Simulation summary

Within GAM, the (100) surface of Ni4ZnAl (space group C2/m) (15.3 Å film) (remark: doubtful: it includes the strain energy of another functional's geometry) is found to have a surface energy γ of 2.18 J/m2.
Within r2SCAN, the (0 0 1) facet of TaPt (space group Pmma, orthorhombic) (19.9 Å film) is found to have a surface energy γ of 2.47 J/m2.
Within r2SCAN, the (1 0 0) facet of FePtCu2 (space group I-4m2, tetragonal) (3.7 Å film) is found to have a surface energy γ of 1.94 J/m2.
Within PET-OMat-S (machine-learned potential), the (11-20) facet of TaNbInC (space group P-6m2, hexagonal) (7.9 Å film) is found to have a surface energy γ of 2.19 J/m2.
The (0 1 0) facet of TiAlNb2C4 (space group C2/m, monoclinic) (6.2 Å film) was studied in r2SCAN, where its surface energy γ equals 3.21 J/m2.
The (11-20) facet of Nb3MoAl2C2 (space group P3m1, trigonal) (4.6 Å film) was studied in PBEsol, where its surface energy γ equals 2.80 J/m2.
Within PBEsol, the (0 1 0) facet of Rb2ZrCl4Br2 (space group C2/m, monoclinic) (10.9 Å film) is found to have a surface energy γ of 0.07 J/m2.
Within EAM (force field), the (10-10) facet of WPt3 (space group P63/mmc, hexagonal) (9.5 Å film) (remark: doubtful: this method may have relaxed the cell to another structure than the given one) is found to have a surface energy γ of 1.92 J/m2.
Within PBEsol+D3, the (110) surface of Rb2PbO3 (space group Pnma) (7.9 Å film) (remark: doubtful: it includes the strain energy of another functional's geometry) is found to have a surface energy γ of 0.63 J/m2.
The (1 1 0) facet of TaNbNi (space group Fmmm, orthorhombic) (8.4 Å film) was studied in r2SCAN, where its surface energy γ equals 2.75 J/m2.
The (0 0 1) facet of perovskite NaFeF3 (8.1 Å film) was studied in HISS (remark: doubtful: it includes the strain energy of another functional's geometry), where its surface energy γ equals 0.50 J/m2.
Within MACE-MPA-0+D3(BJ) (machine-learned potential), the (0 1 0) facet of ordered Mg0.25Zn0.75O (space group P21/m, monoclinic) (4.5 Å film) is found to have a surface energy γ of 2.09 J/m2.
Within PBEsol, the (10-10) facet of Mg2LaAu4Zn (space group R-3m, rhombohedral) (3.9 Å film) is found to have a surface energy γ of 1.06 J/m2.
Within BEEF-vdW, the (10-10) facet of MgCuP (space group P-62m, hexagonal) (10.9 Å film) (remark: doubtful: it includes the strain energy of another functional's geometry) is found to have a surface energy γ of 1.05 J/m2.
Within r2SCAN, the (1 1 0) facet of W5Ag2 (space group C2/m, monoclinic) (4.4 Å film) is found to have a surface energy γ of 2.76 J/m2.
Within PET-MAD-S 1.6+D3(BJ) (machine-learned potential), the (0 0 1) facet of RuP3 (space group P-1, triclinic) (10.9 Å film) is found to have a surface energy γ of 2.03 J/m2.
The (1 1 0) facet of IrRhCoAl3 (space group P4mm, tetragonal) (4.2 Å film) was studied in PET-OMat-S (machine-learned potential), where its surface energy γ equals 1.98 J/m2.
Within LDA, the (10-10) surface of Au3Ag3Al2 (space group P-62m) (6.3 Å film) (remark: doubtful: it includes the strain energy of another functional's geometry) is found to have a surface energy γ of 1.58 J/m2.
Within r2SCAN, the (0 1 0) facet of La2Mo2C3 (space group C2/m, monoclinic) (3.4 Å film) is found to have a surface energy γ of 1.51 J/m2.
Within r2SCAN, the (11-20) facet of SrCaCu2As2 (space group P-3m1, trigonal) (4.2 Å film) is found to have a surface energy γ of 0.98 J/m2.
Within r²SCAN+rVV10, the (1 1 0) facet of ordered W1.5Mo0.5Cr (space group P4/mmm, tetragonal) (4.3 Å film) is found to have a surface energy γ of 3.57 J/m2.
Within LDA, the (1 0 1) facet of Nb5Te4 (space group I4/m, tetragonal) (13.7 Å film) (remark: doubtful: it includes the strain energy of another functional's geometry) is found to have a surface energy γ of 1.31 J/m2.
The (100) surface of Sr2Sb (space group I4/mmm) (9.9 Å film) was studied in PBEsol, where its surface energy γ equals 0.50 J/m2.
The (110) surface of Ca4Mg (space group I4/m) (20.3 Å film) was studied in MEAM (force field), where its surface energy γ equals 0.39 J/m2.
Within HSEsol, the (0 1 0) facet of Ca2RhGeSn (space group C2/m, monoclinic) (8.8 Å film) (remark: doubtful: it includes the strain energy of another functional's geometry) is found to have a surface energy γ of 1.09 J/m2.
Within EAM (force field), the (0 0 1) facet of Co2PdNi6 (space group C2/m, monoclinic) (14.2 Å film) is found to have a surface energy γ of 2.14 J/m2.
The (11-20) facet of HgZn3STe3 (space group P3m1, trigonal) (10.6 Å film) was studied in HSE12s (remark: doubtful: it includes the strain energy of another functional's geometry), where its surface energy γ equals 0.08 J/m2.
The (001) surface of Ba2AuO4 (space group I4/mmm) (12.9 Å film) was studied in r2SCAN, where its surface energy γ equals 0.55 J/m2.
Within MACE-MPA-0 (machine-learned potential), the (0 1 0) facet of UCoGe (space group Pnma, orthorhombic) (8.7 Å film) is found to have a surface energy γ of 1.51 J/m2.
Within PBEsol, the (1 0 0) facet of Ti5Pd (space group Cmmm, orthorhombic) (8.7 Å film) is found to have a surface energy γ of 1.96 J/m2.
Within HSE06, the (11-20) facet of TaGe2 (space group P6222, hexagonal) (9.1 Å film) (remark: doubtful: it includes the strain energy of another functional's geometry) is found to have a surface energy γ of 1.59 J/m2.
The (100) surface of In2GaAs2Sb (space group I-4m2) (6.4 Å film) was studied in PBEsol, where its surface energy γ equals 0.54 J/m2.